Computed values

Within LAK on r2SCAN geometries, an O atom (bonded to 2 In and 1 Ga; 2.98 Å from the defect) at an O vacancy (charge 0; the missing O was bonded to 3 In and 1 Ga; nearest metals Ga at 1.7 Å, In at 1.9 Å, In at 2.4 Å, In at 2.9 Å and In at 3.5 Å) in amorphous In-Ga-Zn-O (In:Ga:Zn = 10:1:1) (remark: such values missed their lab check; a learned potential made the glass; the sign means little, as η is near 1) is found to have a ¹⁷O quadrupolar coupling constant C_Q of -2.71 MHz.